Computed values

When the Sᵢ defect in Co (space group Fm-3m) (ferromagnetic, H₂S and H₂ partial pressures of 1 bar each, assuming no compound formation) is calculated with RPBE (remark: not checked against measurements), the common logarithm of the equilibrium S-to-host atom ratio in solid solution at 100 °C is -31.9, the common logarithm of the equilibrium S-to-host atom ratio in solid solution at 400 °C is -19.0 and the common logarithm of the equilibrium S-to-host atom ratio in solid solution at 800 °C is -12.9.
We ran PBE0-D3(BJ)//ωB97X-D3(BJ) on NbCl₅ + Si₂Cl₆ → Nb(SiCl₃)Cl₄ + SiCl₄ (silylation, gas phase) (remark: not checked against measurements) and found that its ΔrH(298 K) is 9.0 kJ/mol.
We ran CCSD(T)//ωB97X-D3(BJ) on the gas-phase dissociative electron attachment e⁻ + SiF4(NHMe2) → SiF4⁻ + HNMe2 (remark: not checked against measurements) and found that its Eth (thermochemical, 0 K) is 1.02 eV.
When one impact of a neutral 5 eV F atom on F-terminated Si(100)-(2×1) (one F per dimer atom) (0° incidence, line of flight 1.31 Å from Si located 2.5 Å under the top and 0.63 Å from Si located 3.9 Å under the top, surface temperature 0 K, depths relative to the host's highest atom, below positive) is calculated with r²SCAN molecular dynamics (remark: one trajectory, not a mean), the ΔE_pot(t = 50.8 fs) is -2.26 eV, the ΔE_pot(t = 58.3 fs) is -1.73 eV, the ΔE_pot(t = 68.8 fs) is -0.01 eV, the ΔE_pot(t = 87.8 fs) is 1.15 eV, the ΔE_pot(t = 175.2 fs) is 0.18 eV and the ΔE_pot(t = 259.2 fs) is 0.67 eV.
When an upper-layer-shifted SnSSe/SnSe₂ bilayer, 5/6 of the long diagonal from AbC CbA, with SnSSe on top ordered S-Sn-Se from the bottom (in-plane positions lettered from the bottom up, anions as capitals, layers strained to match, AbC AcB corresponds to 1/3) is calculated with r²SCAN+rVV10 (remark: not checked against measurements), the relative stacking energy (AbC AcB set to zero) is 54.31 meV per unit cell, the interlayer distance between facing atomic planes is 3.526 angstrom and the Δφ (electrostatic potential in vacuum, above minus below) is 284.8 mV.
We ran LAK ΔSCF on r²SCAN geometries on a Zn atom (neighbours O at 1.92, 1.98 and 2.14 Å; H at 1.64 Å; nearest metal Zn at 2.72 Å; 1.64 Å from the defect) at an O vacancy with one H 4.2 Å away (charge -1; as H on metal; the missing O was bonded to 2 In, 1 Ga and 1 Zn; the metals nearest to the vacant site are In at 1.6 Å, In at 2.0 Å, Zn at 2.2 Å, Ga at 3.3 Å and Ga at 3.4 Å) in amorphous InGaZnO₄ (remark: not checked against measurements; a learned potential made the glass; metals trap two of the electrons, and in HSE06 such forms are almost never as stable as charge +1; without the cell's charged background, about 0.2 eV higher per unit of positive charge) and found that its Zn 2p BE shift vs. mean Zn BE of the defect-free film is 0.13 eV.
We ran RPBE//rev-vdW-DF2 on the elementary step CHCHCC* → C₂H₂* + C2* over Si/Ti-terminated C54-TiSi₂(131) with lattice axes ordered a < b < c (remark: not checked against measurements) and found that its reaction energy relative to isolated adsorbed species, without coadsorbate interactions is 0.06 eV.
We ran r²SCAN molecular dynamics on the recoil ejection of H from the surface of rearranged form of amorphous HfO2 with F, then modified (added HF: 0.8 per nm²) (1.19 nm² slab at 0 K, H launched at 7.959 eV along the outward normal from 2.64 Å below the top atom, 1 bond to substrate O, single run) (remark: a learned potential made the glass) and found that its vertical rise Δz of H at 16.8 fs is 3.50 angstrom, its vertical rise Δz of H at 23.24 fs is 4.03 angstrom and its vertical rise Δz of H at 29.98 fs is 4.50 angstrom.
We ran ωB97M-V/SMD//B3LYP-D4 with no outer waters on aqueous [Co(C8H4O4)(H2O)5] (octahedral, quartet, ligand bound by 1 carboxyl O; ligand, in any protonation state: phthalate) and found that its Co IAO atomic charge is 1.42 e, its intrinsic atomic orbital charge on the phthalate ligand is -1.62 e, its ⟨q_IAO⟩ of the H₂O ligands is 0.04 e, its maximum hydrogen IAO charge is 0.434 e and its Nα − Nβ on Co is 2.79.
When the band of the symmetric N-C stretch of CH3 bonded to N (one mode per cell) at the reacting site after the step SiMe3(NMe2) → SiMe3* + NMe2* on Ru(0001) covered by a quarter monolayer of hcp-hollow O in a (2×2) structure (1.0 nm² surface cell) is calculated with r²SCAN+rVV10 (remark: the product may have lower forms), the mean internuclear distance r of the bonds taking part in the stretch is 1.465 angstrom and the bond-parallel Cartesian force constant k∥ between the two bonded atoms is 18.0 eV/Å².
When the reaction [Au(C₂H₃O₂)(H₂O)] + C₂H₃O₂⁻ ⇌ [Au(C₂H₃O₂)₂]⁻ + H₂O in aqueous solution (ligand, in any protonation state: acetate) is calculated with r²SCAN-D4/SMD//B3LYP-D4 with 12 explicit outer waters (remark: the same calculation in ωB97M-V/SMD missed its lab check; the method's mean absolute error on like measurements is 2.9 log units), the lg K for complex formation at 25 °C is 0.9.
We ran r²SCAN+rVV10 on a C atom (in C2H5Ga; bonded to 2 H, C and Ga) of reacted GaEt3 (split into C2H5Ga (on Pd) and 2 × C2H5 (on Pd)) on adsorbate-free Pd (111) facet (0.95 nm⁻² coverage) (remark: other products may be lower) and found that its C–H bond length is 1.09 angstrom, its internuclear distance of the carbon-carbon bond is 1.53 angstrom, its C–Ga bond length is 1.97 angstrom and its z coordinate relative to the highest non-hydrogen atom of the slab without adsorbate is 3.8 angstrom.
When the product complex of the gas-phase protolysis Ir(MeCp)(chd) + HBr → Ir(chd)Br + MeCpH (singlet; MeCpH: 1-methylcyclopentadiene, chd: 1,3-cyclohexadiene) is calculated with r²SCAN-D4//ωB97X-D3(BJ) (remark: not checked against measurements), the relative enthalpy at 298 K (vs. separated reactants) is -52.1 kJ/mol.
We ran HSE06+D3(BJ) on a near-interface V_S–O defect in an a-HfO₂/ML WS₂ stack (d = 1.5 Å from interface 1 into ML WS₂) (remark: one site in one model; not checked against measurements) and found that its ΔE_rxn for passivation against O₂ molecules at a mid-gap EF of monolayer WS₂ (negative exothermic) is -4.46 eV and its passivation reaction energy (negative if exothermic) from H2O, releasing H2 (Fermi level at mid-gap of monolayer WS2) is -1.84 eV.
We ran DFT (LDA) on Hf₀.₅Zr₀.₅O₂ with the monoclinic P21/c structure, Tb acceptors on 6.25% of the cation sublattice, O-site vacancies (1.56%) providing charge compensation (no applied stress, one SQS realization with cell contents Hf₁₅Zr₁₅Tb₂O₆₃) and found that its εr^S (static, mean) is 18.1, its lowest principal static κ at fixed strain is 15.2, its intermediate principal value of the clamped static dielectric tensor is 18.7 and its largest principal static dielectric constant at fixed strain is 20.4.
We ran HISS on the F(O) defect in ZrSiO₄ (space group I4₁/amd) (spin state with total moment 0 μB for defect charge +1 and 1 μB for defect charge 0) (remark: one charge is never the lowest (negative U); such values missed their lab check) and found that its vertical absorption energy for exciting an electron from the defect at charge 0 to the conduction band is 2.14 eV and its vertical emission energy for radiative capture of a hole by the defect in charge state 0 is 5.27 eV.